Calculated properties

| formula | case | method | remark | quadrupole coupling C_Q of ¹¹⁵In [MHz] | field-gradient asymmetry η |
|---|---|---|---|---|---|
| amorphous indium gallium oxide with an atomic In:Ga ratio of 2:1 | In atom (bonded to 6 O; 3.71 Å from the defect) at interstitial H (charge -1; as H on metal; nearest metals In at 1.9 Å, In at 2.0 Å, In at 2.4 Å, Ga at 2.7 Å and Ga at 3.2 Å) | r²SCAN | such values missed their lab check, which had only other elements; a learned potential made the glass; usually not the lowest form at this charge | -205 | 0.41 |